First-principles data

gas-phase abstraction reaction of Al(C2H5)3 with OH to give Al(C2H4)(C2H5)2 and H2O; ωB97X-D3(BJ); 298 K reaction entropy at 1 bar: 0.2 J/(mol K); ΔZPE of reaction: 1.6 kJ mol⁻¹